Computed values

formula	system	method	remark	s-orbital spin population in the atom's PAW sphere [electrons]	l = 1 projected spin population in the atom's PAW augmentation sphere [electrons]	spin-up minus spin-down d occupation in the atom's PAW sphere [electrons]
amorphous InGaZnO₄ with a low mass density of 5.53 g cm⁻³	In atom (neighbours O at 2.05, 2.30, 2.33 and 2.35 Å; nearest metal In at 3.22 Å; 2.09 Å from the defect) with the most spin in its sphere at an O vacancy (charge +1; the missing O was bonded to 3 In; nearest metals In at 2.1 Å, In at 2.3 Å, In at 2.4 Å, Ga at 3.6 Å and Zn at 3.7 Å)	r2SCAN	a learned potential made the glass; this form is never the stable one in HSE06	0.159	0.059	-0.004